Computed values

When the 9 O atoms (those within 4 Å of the defect) at an O vacancy holding one H (charge +1; as H on metal; the missing O was bonded to 2 Ga and 1 Zn; nearest metals Ga at 1.7 Å, Ga at 1.8 Å, Zn at 3.4 Å, Ga at 3.9 Å and In at 3.9 Å) in InGaZnO4 (amorphous, low density, 5.24 g/cm³) is calculated with DFT (r2SCAN) (remark: not checked against measurements; a learned potential made the glass; without the cell's charged background, about 0.2 eV higher per unit of positive charge), the average O 1s XPS binding-energy shift (initial-state approximation, referenced to the same atoms without the defect) is 0.13 eV.